We ran MACE-MPA-0 (machine-learned potential) on Ta5Ni in P4/mmm, #123 and found that its Voigt–Reuss–Hill shear modulus is 45.28 GPa, its VRH Young's modulus is 126.5 GPa, its second-order elastic constant C11 is 263.8 GPa, its second-order elastic constant C12 is 202.8 GPa, its second-order elastic constant C13 is 163.8 GPa and its second-order elastic constant C33 is 257.0 GPa.
When Ti2Pd2GeSi in Pmc2_1, #26 is calculated with PET-OMat-S (machine-learned potential), the bulk modulus B is 156 GPa.